At the r2SCAN level, AsCdGeP (space group No. 24) shows a lattice thermal conductivity along a at 300 K by the Boltzmann equation in r2SCAN of 8.38 W/(m K), a lattice thermal conductivity along b at 300 K by the Boltzmann equation in r2SCAN of 8.66 W/(m K), a lattice thermal conductivity along c at 300 K by the Boltzmann equation in r2SCAN of 7.91 W/(m K), a free path beyond which half of the heat is carried at 300 K by the Boltzmann equation in r2SCAN of 239.8 nm, a mean lattice thermal conductivity with one isotope of each element at 300 K by the Boltzmann equation in r2SCAN of 8.47 W/(m K) and a share of the heat-carrying phonons' scattering that is by four-phonon collisions at 300 K by the Boltzmann equation in r2SCAN of 11.9 %. At the r2SCAN+rVV10 level, Sc2SeS2 (space group Immm) shows a lattice thermal conductivity along a at 300 K by the Boltzmann equation in r2SCAN of 13.60 W/(m K), a lattice thermal conductivity along b at 300 K by the Boltzmann equation in r2SCAN of 10.42 W/(m K), a lattice thermal conductivity along c at 300 K by the Boltzmann equation in r2SCAN of 7.55 W/(m K), a free path beyond which half of the heat is carried at 300 K by the Boltzmann equation in r2SCAN of 35.5 nm, a mean lattice thermal conductivity with one isotope of each element at 300 K by the Boltzmann equation in r2SCAN of 10.66 W/(m K) and a share of the heat-carrying phonons' scattering that is by four-phonon collisions at 300 K by the Boltzmann equation in r2SCAN of 13.9 %.